First-principles data

In2O3(s) (Ia-3), etch reaction 1/2 In2O3(s) + 3 CH3SH(g) → In(SCH3)3(g) + 1.5 H2O(g); RPBE//r²SCAN+rVV10 (remark: only r2SCAN+rVV10 has a lab check's verdict); overall reaction energy per atom removed: -0.32 eV
α-Al2O3(0001) slab with a fluorinated surface holding 15.3 F per nm², reaction Al* + 3 F* + 3 HBr(g) → Al vacancy + AlBr3(g) + 3 HF(g) at a top Al atom (originally bonded to 3 O and 3 F), 1.37 nm^2 surface supercell; RPBE//r²SCAN+rVV10 (remark: r2SCAN+rVV10 missed its lab check on which materials etch); overall reaction energy per atom removed: 3.04 eV
six-coordinated surface site of ScF3(100), reaction Sc* + 3 F* + 3 CH4(g) → Sc vacancy + Sc(CH3)3(g) + 3 HF(g) at a top Sc atom (originally bonded to 6 F), 1.62 nm^2 surface supercell; HSE06-D3(BJ)//r²SCAN+rVV10 (remark: r2SCAN+rVV10 missed its lab check on which materials etch; includes a rearrangement of the surface; the vacancy's form may be peculiar to r2SCAN+rVV10); overall reaction energy per atom removed: 12.86 eV
chlorinated m-HfO2(-111), Cl areal density 9.2 × 10¹⁴ cm⁻², reaction Hf* + 4 Cl* + 2 H(Me2amd)(g) → Hf vacancy + HfCl2(Me2amd)2(g) + 2 HCl(g) (Me2amd = N,N'-dimethylacetamidinate) at a top Hf atom (originally bonded to 4 O and 3 Cl), 1.31 nm^2 surface supercell; HSE06-D3(BJ)//r²SCAN+rVV10 (remark: r2SCAN+rVV10 missed its lab check on which materials etch; includes the strain of a crowded layer; may include a rearrangement of the surface); overall reaction energy per atom removed: 1.95 eV